Simulation summary

zinc-blende ZnS (F-43m), interstitial Ta by r²SCAN (remark: the spin is unsure; a lower state may be missing) => local moment on the Ta atom (charge +4, in its PAW sphere) 0.55 μB, local moment on the Ta atom (charge +3, in its PAW sphere) 1.18 μB, local moment on the Ta atom (charge +2, in its PAW sphere) 1.66 μB, local moment on the Ta atom (charge +1, in its PAW sphere) 1.15 μB